N loss from TiHNCl* to give TiHCl* and N* on N/Ti-terminated TiN(100) by rev-vdW-DF2 => Ti-N separation at the saddle point for the dissociating bond 3.05 Å, rigid-slab imaginary frequency at the first-order saddle point, given as a positive number 14 cm-1, net Bader charge of the adsorbate at the transition state -0.76 e, ZPE correction to E$_{a}$,fwd -0.03 eV
reaction Ti(N(CH3)2)4* → Ti(N(CH3)2)3* + N(CH3)2* on Si-terminated C54-TiSi2(111) by rev-vdW-DF2 => Ti-N separation at the saddle point for the dissociating bond 3.21 Å, rigid-slab imaginary frequency at the first-order saddle point, given as a positive number 122 cm-1, net Bader charge of the adsorbate at the transition state -0.64 e, ZPE correction to E$_{a}$,fwd -0.03 eV